First-principles data

Calculations on interstitial argon (Ar_i) in ZnInGaO4 [R3m] with DD-RSH-CAM yield a nearest-neighbour Ar–Zn distance, charge state +2 of 2.41 Å and a nearest-neighbour Ar–Zn distance, charge state 0 of 2.33 Å.